1. Sr2AgCuBiAs in Cm: r2SCAN volume 26.4 Å³/atom